DFT results

sapphire (Al$_2$O$_3$), Ag-for-Al substitution, charge -1, spin 1/2, about C1 symmetry, nucleus: O with 3 Al at 1.79 to 1.92 Å and 1 Ag at 2.31 Å, 2.31 Å from the atom with the most spin by DD-PBE0 on HSE06 geometries => isotropic ¹⁷O hyperfine coupling a -3.75 MHz, axial ¹⁷O hyperfine coupling b (A∥ = a + 2b) -3.41 MHz, quadrupole coupling eQVzz/h of ¹⁷O 2.90 MHz, net spin on the atom (in its Voronoi cell) 0.014 electrons
monoclinic ZrO$_2$, Ga-for-Zr substitution adjacent to a N-for-O substitution, charge +3, spin 1/2, on the O site with 3 Zr at a mean 2.09 Å, about C1 symmetry, nucleus: O with 1 Ga at 1.91 Å and 3 Zr at 2.21 to 2.29 Å, 2.72 Å from the atom with the most spin by r²SCAN on HSE06 geometries (remark: in a test radical the isotropic part was over 25% off the all-electron value) => isotropic ¹⁷O hyperfine coupling a -2.83 MHz, axial ¹⁷O hyperfine coupling b (A∥ = a + 2b) -2.62 MHz
baddeleyite-type HfO$_2$, Mg-for-Hf substitution adjacent to a Ta-for-Hf substitution, charge -2, spin 1/2, about C1 symmetry, nucleus: O with 1 Ta at 1.98 Å, 1 Hf at 2.00 Å and 1 Mg at 2.04 Å, 1.98 Å from the atom with the most spin by DD-PBE0 on HSE06 geometries => isotropic ¹⁷O hyperfine coupling a 2.59 MHz, axial ¹⁷O hyperfine coupling b (A∥ = a + 2b) -1.79 MHz, quadrupole coupling eQVzz/h of ¹⁷O 1.23 MHz, net spin on the atom (in its Voronoi cell) 0.012 electrons
ordered Hf$_{0.5}$Zr$_{0.5}$O$_2$ (#7), Al-for-Zr substitution adjacent to a W-for-Hf substitution, polar orthorhombic phase, Hf and Zr in alternate (001) planes, charge +2, spin 1/2, about C1 symmetry, nucleus: O with 1 Al at 1.99 Å, 1 Zr at 2.06 Å and 1 Hf at 2.16 Å, 2.35 Å from the atom with the most spin by r²SCAN on HSE06 geometries (remark: in a test radical the isotropic part was over 25% off the all-electron value) => isotropic ¹⁷O hyperfine coupling a -47.8 MHz, axial ¹⁷O hyperfine coupling b (A∥ = a + 2b) -35.4 MHz
HfSiO$_4$ (#141), Co-for-Hf substitution, charge -3, spin 1, about C2v symmetry, nucleus: O with 1 Si at 1.60 Å, 1 Hf at 2.10 Å and 1 Co at 2.15 Å, 2.15 Å from the atom with the most spin, mean of 2 alike by r²SCAN on HSE06 geometries (remark: in a test radical the isotropic part was over 25% off the all-electron value) => isotropic ¹⁷O hyperfine coupling a -16.4 MHz, axial ¹⁷O hyperfine coupling b (A∥ = a + 2b) -1.54 MHz